Simulation summary

1. BaZrTeO₆ in P312: PBE0 volume 16.2 Å³ per atom